First-principles data

a 5-atom Mg cluster on bare Si(100), with buckled dimers (p(2×2)), lowest form found, unreacted with the surface by GGA-PBEsol (remark: the same calculation in r2SCAN+rVV10 missed its lab check; an atom lies within the surface; a cluster changed between flat and heaped in this method) => E_f/atom, referenced to the bulk metal -0.25 eV, average binding energy per atom of the supported cluster, free-atom reference (positive = bound) 1.97 eV, fragmentation energy into adsorbed clusters of 3 and 2 atoms 0.57 eV
niobium cluster (n = 5) on a bare GaN(10-10) substrate, lowest form found, unreacted with the surface by rev-vdW-DF2 (remark: the same calculation in r2SCAN+rVV10 missed its lab check; a larger cell may hold a lower, longer shape) => E_f/atom, referenced to the bulk metal 1.44 eV
a 6-atom Al cluster on β-Si3N4(10-10) with 4.5 NH2 and 4.5 NH per nm², lowest form found, unreacted with the surface by rev-vdW-DF2 (remark: the same calculation in r2SCAN+rVV10 missed its lab check; a cluster changed between flat and heaped in this method; the flat form isn't level) => E_f/atom, referenced to the bulk metal 1.04 eV, average binding energy per atom of the supported cluster, free-atom reference (positive = bound) 2.31 eV, fragmentation energy into adsorbed clusters of 4 and 2 atoms 1.66 eV, fragmentation energy into adsorbed clusters of 3 and 3 atoms 1.55 eV
4-atom gold cluster supported on monolayer SnS2 in the 1T phase, lowest form found, unreacted with the surface by rev-vdW-DF2 (remark: the same calculation in r2SCAN+rVV10 missed its lab check) => E_f/atom, referenced to the bulk metal 1.18 eV, average binding energy per atom of the supported cluster, free-atom reference (positive = bound) 2.19 eV, fragmentation energy into adsorbed clusters of 2 and 2 atoms 1.25 eV
adsorbed Mg4 cluster on an α-cristobalite SiO2(101) slab with areal densities of 2.4 nm⁻² for OSi(CH3)3 and 2.4 nm⁻² for OH, lowest form found, unreacted with the surface by rev-vdW-DF2 (remark: the same calculation in r2SCAN+rVV10 missed its lab check) => E_f/atom, referenced to the bulk metal 1.03 eV, average binding energy per atom of the supported cluster, free-atom reference (positive = bound) 0.34 eV
ruthenium cluster (n = 3) on a monolayer MoTe2 support, lowest form found, unreacted with the surface by r²SCAN+rVV10 (remark: this method missed its lab check; rests on an intact structure that is metastable against reacting with the surface) => E_f/atom, referenced to the bulk metal 3.28 eV, average binding energy per atom of the supported cluster, free-atom reference (positive = bound) 3.39 eV
adsorbed 3-atom Co cluster on hydroxylated monoclinic-phase HfO2(-111) carrying 2.3 terminal and 2.3 bridging OH per nm², lowest form found, unreacted with the surface by r²SCAN+rVV10 (remark: this method missed its lab check; rests on an intact structure that is metastable against reacting with the surface; the reference is hcp Co, though this method puts fcc lower) => E_f/atom, referenced to the bulk metal 2.01 eV
2-atom Pd cluster on TiN(111) capped by 1 ML O occupying the N sites of the following layer, lowest form found, unreacted with the surface by r²SCAN+rVV10 (remark: this method missed its lab check; this method wrongly makes the bulk metal magnetic; an idealized termination) => E_f/atom, referenced to the bulk metal 2.48 eV